Simulation summary

## WPt<sub>2</sub>Cu (P4/mmm, No. 123), (100)-plane biaxial strain: -1.5%
PET-OMAD-S (machine-learned potential) results
volume: 14 Å³/atom

## Mg<sub>4</sub>ZnCdS<sub>6</sub> (C2/m, No. 12), 15 GPa
DFT (PBEsol) results
volume: 15 Å³/atom

## MgLaPt<sub>2</sub>P<sub>2</sub> (P-3m1, No. 164)
PET-OMat-S (machine-learned potential) results
volume: 19 Å³/atom

## MgYNO (Pmc2<sub>1</sub>, No. 26)
HSE06 hybrid DFT results
volume: 14 Å³/atom

## calcium magnesium nitride (CaMg<sub>2</sub>N<sub>2</sub>) (P-3m1, No. 164), uniaxial strain ∥ [0001]: -1.5%
BLYP results
volume: 13 Å³/atom

## W<sub>3</sub>MoS<sub>3</sub>Se<sub>5</sub> (P3m1, No. 156), 4.5 GPa
HSE06+D3(BJ) results
volume: 17 Å³/atom

## lithium aluminum disulfide (LiAlS<sub>2</sub>) (P-4m2, No. 115)
WC results
volume: 19 Å³/atom

## AgAuS (P2<sub>1</sub>/m, No. 11), (100)-plane biaxial strain: -2%
r²SCAN+rVV10 results
volume: 22 Å³/atom